Crystal, Symmetry, Functional, Remark, Formation energy [eV/atom]
trigonal Zn₅Hg₃S₆Se₂, No. 156, PET-MAD-S 1.6 (machine-learned potential), -, -0.66
MnFeGe2, P4/mmm, RPA@PBEsol, doubtful: it includes the strain energy of another functional's geometry, 0.09
monoclinic CuZnBa₄F₁₂, No. 12, DFT-PBEsol, -, -3.20
orthorhombic SnNi₂Co₂Ge, No. 26, DFT-PBEsol, -, -0.15